First-principles data

According to r²SCAN+rVV10, the ligand transfer F* + SiCl4 → Cl* + SiFCl3, which hands Cl to a top In atom (originally bonded to 3 O and 3 F) on fluorinated (111) surface of cubic bixbyite In₂O₃, 3.4 F atoms/nm² (1.78 nm² surface cell) has a new chlorine–indium bond length in the product of 2.62 Å.